[DFT-r2SCAN] hexagonal Li2Th(CN2)3 (P63/mcm): net magnetic moment = 0.00 μB/atom
[DFT-PBEsol] trigonal Sc5Zr3In4N4 (P3m1): net magnetic moment = 0.00 μB/atom
[DFT-HSE06] rhombohedral CuSbTe2 (R3m): net magnetic moment = 0.00 μB/atom
[r²SCAN+rVV10] monoclinic ScAlSe3 (C2/m): net magnetic moment = 0.00 μB/atom